DFT results

AlNbO4 (P21212), +0.5% biaxial strain in the (100) plane | DFT (PBEsol) | static dielectric constant κ: 48.6 [measured: unstrained AlNbO4 (C2/m): static permittivity 12 (ceramic, at microwave frequency)]
BaIn2SnO6 (R-3) | DFT (PBEsol) | static dielectric constant κ: 10.3
UMgBa₂O₆ (Fm3̄m), biaxially strained by +1% in the (111) plane | DFT (PBEsol) | static dielectric constant κ: 23.2
ZnCd₂MgTe₄ (P4̄2m) | DFT (PBEsol) (remark: doubtful) | static dielectric constant κ: 10.7
AlPS₂Se₂ (P1) | DFT (r2SCAN) | static dielectric constant κ: 7.5
Ga₃In₂P₅ (Imm2) | DFT (PBEsol) (remark: doubtful) | static dielectric constant κ: 13.5
AlSc₃In₂N₆ (Pm) | DFT (PBEsol) | static dielectric constant κ: 43.6
C₃₂H₂₆P₂O₄ (P1̄) | r2SCAN+D3(BJ) | static dielectric constant κ: 4.2
PbB₂SnO₆ (R3̄) | DFT (PBEsol) | static dielectric constant κ: 14.7
Rb2Pt3S4 (Fmmm), -3% biaxial strain in the (001) plane, other dimensions held | DFT (PBEsol) | static dielectric constant κ: 9.6
InScAl2N4 (P3m1), on the lattice of InGaAl2N4 | DFT (PBEsol) | static dielectric constant κ: 10.5
hexagonal LiIO₃, under uniaxial strain of -1% in the [0001] direction | DFT (PBEsol) | static dielectric constant κ: 9.0 [measured: unstrained LiIO3 (P63): static permittivity 6.6 (for longitudinal-wave transducer element)]